Computed values

With RPBE//rev-vdW-DF2, we obtain for the reaction Ru(CH2CHCHCH2)(PhEt)* + O* → Ru(CH2CHCHCH2)* + cyclo[C(CH2CH3)CH(O)CHCHCHCH]* on Ru(10-11) (PhEt: ethylbenzene) (remark: a lower path, on which other bonds change too, may exist; further bonds break past the saddle) an activation energy relative to the separately adsorbed reactants of 2.97 eV.